| crystal | system | theory | remark | total electron-impact ionization cross section at 10 eV [Å²] | total electron-impact ionization cross section at 12 eV [Å²] | total electron-impact ionization cross section at 15 eV [Å²] | total electron-impact ionization cross section at 20 eV [Å²] | total electron-impact ionization cross section at 30 eV [Å²] | total electron-impact ionization cross section at 50 eV [Å²] |
|---|---|---|---|---|---|---|---|---|---|
| gaseous Ru(allyl)Cl(CO)3 | name: (allyl)tricarbonylchlororuthenium | binary-encounter-Bethe (BEB) theory on Hartree-Fock orbitals with an ωB97M-V threshold | not checked against measurements; Hartree-Fock's electronic state may differ from DFT's | 0.117 | 0.865 | 2.85 | 6.67 | 13.6 | 20.0 |
| gaseous SeMe(iPr) | name: isopropyl(methyl)selenium | binary-encounter-Bethe (BEB) theory on Hartree-Fock orbitals with an ωB97M-V threshold | not checked against measurements | 0.599 | 1.32 | 2.85 | 6.27 | 11.1 | 14.9 |
| gaseous Hf(SiH3)Cl3 | name: trichloro(silyl)hafnium | binary-encounter-Bethe (BEB) theory on Hartree-Fock orbitals with an ωB97M-V threshold | not checked against measurements; Hartree-Fock's electronic state may differ from DFT's | 0.0348 | 0.416 | 2.00 | 6.44 | 12.1 | 16.2 |
| gaseous nPr | name: propyl radical | binary-encounter-Bethe (BEB) theory on Hartree-Fock orbitals with an ωB97M-V threshold | not checked against measurements | 0.187 | 0.391 | 0.964 | 2.72 | 5.46 | 7.78 |